First-principles data

hexagonal NbB<sub>2</sub>, neutral point defect C<sub>i</sub>, 24-atom cell | r2SCAN | largest displacement of a host atom 0.193 Å
Y5AgCu2 (space group I4/mcm), neutral C interstitial, 32-atom cell | r2SCAN | largest displacement of a host atom 0.353 Å
InSc<sub>2</sub>MgN (space group P4/mmm, tetragonal), neutral point defect H<sub>i</sub>, 30-atom cell | r2SCAN | largest displacement of a host atom 0.116 Å
RaSrBr4 (space group R-3m), neutral Sr interstitial, 24-atom cell | r2SCAN | largest displacement of a host atom 0.174 Å
Pt<sub>3</sub>NbCa<sub>2</sub>Ge<sub>4</sub> (space group P-4m2, tetragonal), neutral point defect H<sub>i</sub>, 30-atom cell | r2SCAN | largest displacement of a host atom 0.088 Å
CaB<sub>2</sub>H<sub>8</sub> (space group P4<sub>2</sub>/m, tetragonal), neutral point defect Li<sub>i</sub>, 44-atom cell | PBEsol | largest displacement of a host atom 0.663 Å
Pt<sub>7</sub>CaBa<sub>2</sub>B<sub>2</sub> (space group C2/m, monoclinic), neutral point defect Pt<sub>i</sub>, 36-atom cell | r2SCAN | largest displacement of a host atom 1.606 Å
AgCN<sub>4</sub>H<sub>4</sub> (space group P-1, triclinic), neutral point defect H<sub>i</sub>, 40-atom cell | r2SCAN+D3(BJ) | largest displacement of a host atom 0.502 Å
MnO<sub>2</sub> (space group Pnnm, orthorhombic), neutral point defect Li<sub>i</sub>, 24-atom cell | PBEsol | largest displacement of a host atom 0.142 Å
Y5Rh2Pd (space group Fmmm), neutral Rh interstitial, 32-atom cell | r2SCAN | largest displacement of a host atom 0.694 Å
KTaS5 (space group P21/c), neutral S vacancy (site 5 of 10), 56-atom cell | r2SCAN | largest displacement of a host atom 1.487 Å
Zn<sub>3</sub>Cd<sub>3</sub>Mg<sub>2</sub>O<sub>8</sub> (space group Pm, monoclinic), neutral point defect Mg<sub>i</sub>, 32-atom cell | HSE06 | largest displacement of a host atom 2.640 Å
Ga<sub>4</sub>AuPt<sub>3</sub>Ba<sub>2</sub> (space group P-4m2, tetragonal), neutral point defect Au<sub>i</sub>, 30-atom cell | r2SCAN | largest displacement of a host atom 0.843 Å
TiSrF<sub>5</sub> (space group C2/c, monoclinic), neutral point defect F<sub>i</sub>, 28-atom cell | r2SCAN | largest displacement of a host atom 1.267 Å
In<sub>2</sub>Ca<sub>5</sub> (space group C2/c, monoclinic), neutral point defect In<sub>i</sub>, 28-atom cell | r2SCAN | largest displacement of a host atom 2.163 Å
MoTa<sub>7</sub> (space group Pmmm, orthorhombic), neutral point defect V<sub>Ta</sub> (site 4 of 5), 32-atom cell | r2SCAN | largest displacement of a host atom 0.158 Å